Simulation summary

Crystal & Space group & System & Method & Remark & Result \\
\hline
monoclinic ZrO2 & P21/c & interstitial C, charge +1, spin 1/2, about C1 symmetry, nucleus: Zr with 7 O at 2.07 to 2.37 Å and 1 C at 2.34 Å, 2.34 Å from the atom with the most spin & DD-PBE0 on HSE06 geometries & this charge is never the stable one & ⁹¹Zr quadrupole coupling constant CQ 17.8 MHz; spin-up minus spin-down electron count in the atom's Voronoi cell -0.005 electrons \\
ordered Hf₀.₅Zr₀.₅O₂ & Pc & La(Zr) defect, polar orthorhombic phase, Hf and Zr in alternate (001) planes, charge +1, spin 1, about C1 symmetry, nucleus: Zr with 7 O at 2.02 to 2.28 Å, 6.76 Å from the atom with the most spin & PBEsol on HSE06 geometries & a lower, rearranged state exists; the defect's images may have set the spin's place & ⁹¹Zr quadrupole coupling constant CQ 35.9 MHz; spin-up minus spin-down electron count in the atom's Voronoi cell -0.009 electrons \\
ZrSiO4 & I41/amd & vacancy of Si, charge -3, spin 1/2, about Cs symmetry, nucleus: Zr with 8 O at 1.98 to 2.41 Å, 2.15 Å from the atom with the most spin & PBEsol on HSE06 geometries & this charge is never the stable one & ⁹¹Zr quadrupole coupling constant CQ 15.5 MHz; spin-up minus spin-down electron count in the atom's Voronoi cell -0.007 electrons \\
quartz (SiO₂) & P3₂21 & Zr(Si)–Hᵢ complex, charge 0, spin 1/2, about C1 symmetry, nucleus: Zr with 4 O at 1.93 to 2.19 Å, part of the defect and with the most spin & HSE06 hybrid DFT & not checked against measurements; this charge is never the stable one; the sign means little, as η is near 1 & ⁹¹Zr quadrupole coupling constant CQ 46.2 MHz; electric field gradient asymmetry parameter 1 \\